Computed values

PBE gives rhombohedral NbAlCd$_{2}$S$_{6}$ (R3, No. 146) (ε$_{biax}$ = -0.75% in the (11-20) plane) a strain energy of 0.756 meV per atom and an average in-plane stress (tensile positive) of -0.641 GPa.
SevenNet-l3i5 (machine-learned potential) predicts that In2GaAlS5O (Cm) (-3.6% uniaxial strain along [010]) has a strain energy of 8.135 meV per atom and a uniaxial tensile stress (negative in compression) of -3.702 GPa.
PBEsol gives monoclinic CuGaW$_{2}$O$_{8}$ (P2, No. 3) (sheared by +2.25% between the [001] and [010] axes) a strain energy of 1.285 meV per atom and a stress in shear of 1.711 GPa.
PET-MAD-S 1.6 (machine-learned potential) gives t-zirconia (-1.5% (100) biaxial strain) a strain energy of 4.857 meV per atom and an average in-plane stress (tensile positive) of -4.746 GPa.
SevenNet-l3i5 (machine-learned potential) gives rhombohedral LiMgZnMn$_{3}$O$_{8}$ (R3m, No. 160) (-2.25% (0001) biaxial strain) a strain energy of 8.611 meV per atom and an average in-plane stress (tensile positive) of -5.788 GPa.
rev-vdW-DF2 gives PdSe2O5 (C2/c) (+6.75% shear strain between [001] and [010]) a strain energy of 5.085 meV per atom and a stress in shear of 1.668 GPa.
PBE predicts that high quartz (silica) (-3% (10$\bar{1}$0) biaxial strain) (remark: doubtful) has a strain energy of 17.18 meV per atom.
r2SCAN predicts that trigonal CaBe$_{2}$As$_{2}$ (P$\bar{3}$m1, No. 164) (uniaxial ε_[0001] = +2%, ε$_{⊥}$ = 0) has a strain energy of 3.257 meV per atom and a uniaxial tensile stress (negative in compression) of 2.965 GPa.
MACE-MPA-0 (machine-learned potential) predicts that rhombohedral SiC$_{4}$ (R3m, No. 160) (+2% (0001) biaxial strain, out-of-plane dimension fixed) has a strain energy of 13.42 meV per atom and an average in-plane stress (tensile positive) of 13.64 GPa.
PET-OMat-S (machine-learned potential) predicts that orthorhombic Ba$_{2}$YInSe$_{5}$ (Cmc2$_{1}$, No. 36) (+3% (001) biaxial strain) has a strain energy of 8.920 meV per atom and an average in-plane stress (tensile positive) of 1.490 GPa.
LDA predicts that InSbSeTe2 (R3m) (-0.75% uniaxial strain along [1-100]) has a strain energy of 0.295 meV per atom and a uniaxial tensile stress (negative in compression) of -0.451 GPa.
Stillinger-Weber (force field) gives trigonal CdHgZnS$_{3}$ (P3m1, No. 156) (sheared by +2.25% between the [1$\bar{1}$00] and [11$\bar{2}$0] axes) a strain energy of 1.364 meV per atom and a stress in shear of 0.831 GPa.
PBE gives tetragonal GeSc$_{2}$Se$_{2}$Te$_{2}$ (I$\bar{4}$m2, No. 119) (uniaxial ε_[100] = +2.25%, ε$_{⊥}$ = 0) a strain energy of 4.395 meV per atom and a uniaxial tensile stress (negative in compression) of 2.453 GPa.
PBE+D3(BJ) gives trigonal CuSb$_{2}$GaTe$_{5}$ (P3m1, No. 156) (+3.6% (0001) biaxial strain) (remark: doubtful) a strain energy of 14.62 meV per atom.
GFN1-xTB (tight binding) predicts that hexagonal boron nitride (P$\bar{6}$m2, No. 187) (+2% (0001) biaxial strain) has a strain energy of 23.42 meV per atom and an average in-plane stress (tensile positive) of 19.39 GPa.
PBE+D3(BJ) predicts that HfSnS4 (P-3m1) (-0.5% uniaxial strain along [11-20]) has a strain energy of 0.225 meV per atom and a uniaxial tensile stress (negative in compression) of -0.648 GPa.